DFT (r2SCAN) predicts that SnSe in P41212 has a magnetic moment per atom of 0.00 μB per atom.

DFT (r2SCAN) predicts that Np3Ir4Ge4 in Immm has a magnetic moment per atom of 0.29 μB per atom.

DFT (r2SCAN) gives sodium nitrate in C2221, #20 a magnetic moment per atom of 0.00 μB per atom.

r2SCAN+rVV10 gives AuRbBr2 in Pnma, #62 a magnetic moment per atom of 0.00 μB per atom.